DFT results

crystal, system, method, remark, quadrupole coupling C_Q of ⁶⁷Zn [MHz], field-gradient asymmetry η
a-InGaZnO4 obtained at a quenching rate of 270 K ps⁻¹, "Zn atom (bonded to 4 O; 3.61 Å from the defect) at interstitial H (charge +1; as a hydroxyl; nearest metals Zn at 2.4 Å, Zn at 2.5 Å, Ga at 2.6 Å, In at 2.8 Å and Zn at 2.8 Å)", r2SCAN meta-GGA, such values missed their lab check; a learned potential made the glass; includes a lasting rearrangement of the glass, 15.4, 0.67